{"compound": "VMoC2", "space_group": "P63/mmc", "method": "DFT-r2SCAN", "B0 [GPa]": 330}